DFT results

* amorphous oxide of Ga and Zn in the atomic ratio 1:1, O atom (bonded to 3 Ga; 2.56 Å from the defect) at interstitial H (charge -1; as a hydroxyl; nearest metals Zn at 2.5 Å, Ga at 2.6 Å, Ga at 2.6 Å, Zn at 2.7 Å and Zn at 2.9 Å): r2SCAN (remark: not checked against measurements; a learned potential made the glass; metals trap two of the electrons; without the cell's charged background, about 0.2 eV higher per unit of positive charge; with the core hole its sign may differ) ΔEB(O 1s, initial state) with respect to the pristine-film O average 0.60 eV, O 1s BE shift (initial state only, same atom, defective minus pristine) -0.23 eV
* amorphous In-Ga-Zn-O (In:Ga:Zn = 3:1:2), O atom (bonded to 1 In, 1 Ga and 1 Zn; 3.23 Å from the defect) at interstitial H (charge -1; as a hydroxyl; nearest metals Ga at 2.4 Å, Ga at 2.5 Å, In at 2.6 Å, In at 2.7 Å and Zn at 3.2 Å): r2SCAN (remark: not checked against measurements; a learned potential made the glass; it may ionize in a larger cell; metals trap two of the electrons, and in HSE06 such forms are almost never as stable as charge +1; without the cell's charged background, about 0.2 eV higher per unit of positive charge; with the core hole its sign may differ) ΔEB(O 1s, initial state) with respect to the pristine-film O average -0.25 eV, O 1s BE shift (initial state only, same atom, defective minus pristine) -0.02 eV
* amorphous In-Zn oxide (In:Zn = 1:5), O atom (bonded to 2 In and 2 Zn; 3.06 Å from the defect) at an O vacancy (charge 0; the missing O was bonded to 2 In and 2 Zn; nearest metals In at 1.2 Å, Zn at 2.0 Å, In at 2.5 Å, Zn at 2.7 Å and Zn at 3.6 Å): r2SCAN (remark: not checked against measurements; a learned potential made the glass; with the core hole its sign may differ) ΔEB(O 1s, initial state) with respect to the pristine-film O average 0.53 eV, O 1s BE shift (initial state only, same atom, defective minus pristine) -0.12 eV
* amorphous In-Ga-Zn-O (In:Ga:Zn = 1:3:6), O atom (bonded to 3 Zn; 2.74 Å from the defect) at an O vacancy (charge 0; the missing O was bonded to 4 Zn; nearest metals Zn at 1.6 Å, Zn at 1.8 Å, Zn at 1.8 Å, Zn at 2.9 Å and Zn at 3.1 Å): r2SCAN (remark: not checked against measurements; a learned potential made the glass; with the core hole its sign may differ) ΔEB(O 1s, initial state) with respect to the pristine-film O average -0.66 eV, O 1s BE shift (initial state only, same atom, defective minus pristine) -0.19 eV
* amorphous In-Ga-Zn-O (In:Ga:Zn = 3:2:1), O atom (bonded to 2 In, 1 Ga and 1 Zn; 3.49 Å from the defect) at an O vacancy with one H 2.3 Å away (charge -1; as H on metal; the missing O was bonded to 2 In and 2 Ga; the metals nearest to the vacant site are In at 1.8 Å, Ga at 2.2 Å, In at 2.4 Å, Ga at 2.4 Å and In at 2.8 Å): r2SCAN (remark: not checked against measurements; a learned potential made the glass; metals trap two of the electrons, and in HSE06 such forms are almost never as stable as charge +1; without the cell's charged background, about 0.2 eV higher per unit of positive charge; with the core hole its sign may differ) ΔEB(O 1s, initial state) with respect to the pristine-film O average 0.08 eV, O 1s BE shift (initial state only, same atom, defective minus pristine) -0.31 eV
* amorphous oxide of Ga and Zn in the atomic ratio 2:1, O atom (bonded to 2 Ga and 1 Zn; 3.43 Å from the defect) at an O vacancy (charge +2; the missing O was bonded to 2 Ga and 1 Zn; nearest metals Ga at 1.8 Å, Zn at 2.3 Å, Ga at 2.4 Å, Ga at 3.1 Å and Ga at 3.1 Å): r2SCAN (remark: not checked against measurements; a learned potential made the glass; without the cell's charged background, about 0.2 eV higher per unit of positive charge; with the core hole its sign may differ) ΔEB(O 1s, initial state) with respect to the pristine-film O average -0.44 eV, O 1s BE shift (initial state only, same atom, defective minus pristine) 0.10 eV
* amorphous oxide of Ga and Zn in the atomic ratio 5:1, O atom (bonded to 3 Ga and 1 Zn; 3.47 Å from the defect) at interstitial H (charge -1; as H on metal; nearest metals Zn at 1.7 Å, Ga at 1.7 Å, Zn at 2.5 Å, Ga at 2.9 Å and Ga at 3.1 Å): r2SCAN (remark: not checked against measurements; a learned potential made the glass; usually not the lowest form at this charge; without the cell's charged background, about 0.2 eV higher per unit of positive charge; with the core hole its sign may differ) ΔEB(O 1s, initial state) with respect to the pristine-film O average -0.19 eV, O 1s BE shift (initial state only, same atom, defective minus pristine) -0.14 eV
* amorphous oxide of In and Zn in the atomic ratio 5:1, O atom (bonded to 4 In; 3.14 Å from the defect) at an O vacancy with one H 2.3 Å away (charge -1; as H on metal; the missing O was bonded to 1 In and 2 Zn; the metals nearest to the vacant site are Zn at 1.5 Å, Zn at 1.6 Å, In at 1.8 Å, In at 3.0 Å and In at 3.7 Å): r2SCAN (remark: not checked against measurements; a learned potential made the glass; it may ionize in a larger cell; metals trap two of the electrons, and in HSE06 such forms are almost never as stable as charge +1; without the cell's charged background, about 0.2 eV higher per unit of positive charge; with the core hole its sign may differ) ΔEB(O 1s, initial state) with respect to the pristine-film O average 0.29 eV, O 1s BE shift (initial state only, same atom, defective minus pristine) -0.03 eV
* amorphous oxide of In and Zn in the atomic ratio 1:2, O atom (bonded to 1 In and 3 Zn; 3.15 Å from the defect) at an O vacancy (charge 0; the missing O was bonded to 4 Zn; nearest metals Zn at 1.6 Å, Zn at 1.7 Å, Zn at 1.8 Å, Zn at 2.4 Å and Zn at 3.4 Å): r2SCAN (remark: not checked against measurements; a learned potential made the glass; with the core hole its sign may differ) ΔEB(O 1s, initial state) with respect to the pristine-film O average -0.13 eV, O 1s BE shift (initial state only, same atom, defective minus pristine) -0.07 eV
* amorphous oxide of In and Ga in the atomic ratio 2:1, O atom (bonded to 2 In and 1 Ga; 3.49 Å from the defect) at an O vacancy holding one H (charge -1; as H on metal; the missing O was bonded to 4 In; nearest metals In at 2.0 Å, In at 2.2 Å, In at 2.4 Å, In at 2.6 Å and Ga at 3.4 Å): r2SCAN (remark: not checked against measurements; a learned potential made the glass; it may ionize in a larger cell; metals trap two of the electrons, and in HSE06 such forms are almost never as stable as charge +1; includes a lasting rearrangement of the glass; without the cell's charged background, about 0.2 eV higher per unit of positive charge; with the core hole its sign may differ) ΔEB(O 1s, initial state) with respect to the pristine-film O average 0.10 eV, O 1s BE shift (initial state only, same atom, defective minus pristine) 0.38 eV
* amorphous oxide of In and Ga in the atomic ratio 1:5, O atom (neighbours Ga at 1.87 Å (which has 4 O), Ga at 1.98 Å (4 O), Ga at 1.99 Å (4 O), In at 2.28 Å (6 O); H at 2.28 Å; 2.28 Å from the defect) at an O vacancy holding two H (charge 0; as two H on metals; the missing O was bonded to 3 Ga; nearest metals Ga at 2.0 Å, Ga at 2.1 Å, Ga at 2.5 Å, Ga at 3.4 Å and In at 3.5 Å): r2SCAN (remark: not checked against measurements; a learned potential made the glass; with the core hole its sign may differ) ΔEB(O 1s, initial state) with respect to the pristine-film O average 0.45 eV, O 1s BE shift (initial state only, same atom, defective minus pristine) -0.65 eV
* amorphous In-Ga oxide (In:Ga = 1:2), O atom (of a hydroxyl; neighbours Ga at 1.96 Å (which has 5 O), In at 2.17 Å (6 O), In at 2.64 Å (7 O); H at 1.000 Å; 1.0 Å from the defect) at an O vacancy holding two H (charge +2; as one H on metal and a hydroxyl; the missing O was bonded to 1 In and 2 Ga; nearest metals Ga at 1.9 Å, In at 2.2 Å, Ga at 2.5 Å, Ga at 2.8 Å and Ga at 3.6 Å): r2SCAN (remark: not checked against measurements; a learned potential made the glass; without the cell's charged background, about 0.2 eV higher per unit of positive charge; with the core hole its sign may differ) ΔEB(O 1s, initial state) with respect to the pristine-film O average 0.39 eV, O 1s BE shift (initial state only, same atom, defective minus pristine) 1.19 eV
* amorphous In-Ga-Zn oxide (In:Ga:Zn = 5:1:3), O atom (neighbours Ga at 1.89 Å (which has 5 O), In at 2.11 Å (4 O), In at 2.42 Å (6 O), In at 2.61 Å (6 O); 2.82 Å from the defect) at an O vacancy with one H 2.5 Å away (charge -1; as H on metal; the missing O was bonded to 2 In, 1 Ga and 1 Zn; the metals nearest to the vacant site are In at 1.8 Å, In at 1.9 Å, In at 2.7 Å, In at 3.3 Å and Ga at 3.6 Å): r2SCAN (remark: not checked against measurements; a learned potential made the glass; it may ionize in a larger cell; metals trap two of the electrons, and in HSE06 such forms are almost never as stable as charge +1; without the cell's charged background, about 0.2 eV higher per unit of positive charge; with the core hole its sign may differ) ΔEB(O 1s, initial state) with respect to the pristine-film O average -1.01 eV, O 1s BE shift (initial state only, same atom, defective minus pristine) -1.18 eV
* amorphous In-Ga-Zn oxide (In:Ga:Zn = 1:3:2), O atom (bonded to 1 In, 1 Ga and 1 Zn; to 1 In, 1 Ga and 2 Zn without the defect; 2.48 Å from the defect) at an O vacancy (charge 0; the missing O was bonded to 2 In and 2 Zn; nearest metals Zn at 1.4 Å, In at 1.8 Å, Zn at 2.3 Å, In at 3.1 Å and Zn at 3.2 Å): r2SCAN (remark: not checked against measurements; a learned potential made the glass; with the core hole its sign may differ) ΔEB(O 1s, initial state) with respect to the pristine-film O average 0.07 eV, O 1s BE shift (initial state only, same atom, defective minus pristine) 0.00 eV
* amorphous oxide of In and Ga in the atomic ratio 1:1, O atom (bonded to 3 Ga; 3.15 Å from the defect) at an O vacancy with one H 2.1 Å away (charge -1; as H on metal; the missing O was bonded to 2 In and 1 Ga; the metals nearest to the vacant site are Ga at 1.6 Å, In at 2.0 Å, In at 2.2 Å, In at 3.7 Å and Ga at 3.7 Å): r2SCAN (remark: not checked against measurements; a learned potential made the glass; it may ionize in a larger cell; metals trap two of the electrons, and in HSE06 such forms are almost never as stable as charge +1; without the cell's charged background, about 0.2 eV higher per unit of positive charge; with the core hole its sign may differ) ΔEB(O 1s, initial state) with respect to the pristine-film O average 0.92 eV, O 1s BE shift (initial state only, same atom, defective minus pristine) 0.01 eV
* amorphous In-Ga-Zn-O (In:Ga:Zn = 2:1:3), O atom (neighbours Zn at 1.94 Å (which has 5 O), In at 1.98 Å (6 O), In at 2.03 Å (6 O); 2.8 Å from the defect) at interstitial H (charge -1; as H on metal; nearest metals Ga at 1.6 Å, Zn at 1.9 Å, Zn at 3.1 Å, In at 3.2 Å and In at 3.3 Å): r2SCAN (remark: not checked against measurements; a learned potential made the glass; usually not the lowest form at this charge; includes a lasting rearrangement of the glass; without the cell's charged background, about 0.2 eV higher per unit of positive charge; with the core hole its sign may differ) ΔEB(O 1s, initial state) with respect to the pristine-film O average -0.75 eV, O 1s BE shift (initial state only, same atom, defective minus pristine) -1.16 eV
* amorphous In-Zn oxide (In:Zn = 2:1), O atom (bonded to 4 In; 2.44 Å from the defect) at an O vacancy holding one H (charge +1; as H on metal; the missing O was bonded to 3 In and 1 Zn; nearest metals In at 2.1 Å, Zn at 2.4 Å, In at 2.6 Å, In at 2.7 Å and In at 3.0 Å): r2SCAN (remark: not checked against measurements; a learned potential made the glass; includes a lasting rearrangement of the glass; without the cell's charged background, about 0.2 eV higher per unit of positive charge; with the core hole its sign may differ) ΔEB(O 1s, initial state) with respect to the pristine-film O average 0.52 eV, O 1s BE shift (initial state only, same atom, defective minus pristine) 0.28 eV
* amorphous Ga-Zn oxide (Ga:Zn = 1:5), O atom (bonded to 1 Ga and 3 Zn; 3.09 Å from the defect) at an O vacancy holding two H (charge 0; as two H on metals; the missing O was bonded to 4 Zn; nearest metals Zn at 2.0 Å, Zn at 2.1 Å, Zn at 2.4 Å, Zn at 2.8 Å and Zn at 2.9 Å): r2SCAN (remark: not checked against measurements; a learned potential made the glass; includes a lasting rearrangement of the glass; with the core hole its sign may differ) ΔEB(O 1s, initial state) with respect to the pristine-film O average 0.71 eV, O 1s BE shift (initial state only, same atom, defective minus pristine) 0.52 eV
* amorphous In-Ga-Zn-O (In:Ga:Zn = 10:1:1), O atom (bonded to 4 In; 1.64 Å from the defect) at an O vacancy (charge +2; the missing O was bonded to 4 In; nearest metals In at 2.1 Å, In at 2.2 Å, In at 2.5 Å, In at 2.7 Å and In at 3.0 Å): r2SCAN (remark: not checked against measurements; a learned potential made the glass; includes a lasting rearrangement of the glass; without the cell's charged background, about 0.2 eV higher per unit of positive charge; with the core hole its sign may differ) ΔEB(O 1s, initial state) with respect to the pristine-film O average 0.23 eV, O 1s BE shift (initial state only, same atom, defective minus pristine) -0.07 eV
* low-density amorphous InGaZnO4 (4.75 g/cm³), O atom (bonded to 1 In and 2 Ga; 3.92 Å from the defect) at an O vacancy with one H 3.0 Å away (charge -1; as H on metal; the missing O was bonded to 2 In and 1 Zn; the metals nearest to the vacant site are In at 1.4 Å, In at 2.4 Å, Zn at 2.6 Å, Ga at 3.1 Å and In at 3.7 Å): r2SCAN (remark: not checked against measurements; a learned potential made the glass; metals trap two of the electrons, and in HSE06 such forms are almost never as stable as charge +1; without the cell's charged background, about 0.2 eV higher per unit of positive charge; with the core hole its sign may differ) ΔEB(O 1s, initial state) with respect to the pristine-film O average -0.27 eV, O 1s BE shift (initial state only, same atom, defective minus pristine) -0.36 eV
* amorphous In-Ga-Zn-O (In:Ga:Zn = 2:3:1), O atom (bonded to 2 Ga and 1 Zn; 3.17 Å from the defect) at an O vacancy with one H 4.2 Å away (charge -1; as H on metal; the missing O was bonded to 2 In and 2 Ga; the metals nearest to the vacant site are In at 1.6 Å, Zn at 1.8 Å, Ga at 1.9 Å, Ga at 3.1 Å and Ga at 3.6 Å): r2SCAN (remark: not checked against measurements; a learned potential made the glass; it may ionize in a larger cell; metals trap two of the electrons, and in HSE06 such forms are almost never as stable as charge +1; without the cell's charged background, about 0.2 eV higher per unit of positive charge; with the core hole its sign may differ) ΔEB(O 1s, initial state) with respect to the pristine-film O average -0.21 eV, O 1s BE shift (initial state only, same atom, defective minus pristine) -0.23 eV
* amorphous In-Ga-Zn-O (In:Ga:Zn = 1:1:2), O atom (bonded to 3 In and 1 Zn; 3.67 Å from the defect) at interstitial H (charge +1; as a hydroxyl; nearest metals In at 2.7 Å, In at 2.8 Å, Zn at 2.9 Å, Zn at 2.9 Å and Ga at 3.1 Å): r2SCAN (remark: not checked against measurements; a learned potential made the glass; without the cell's charged background, about 0.2 eV higher per unit of positive charge; with the core hole its sign may differ) ΔEB(O 1s, initial state) with respect to the pristine-film O average -0.29 eV, O 1s BE shift (initial state only, same atom, defective minus pristine) -0.06 eV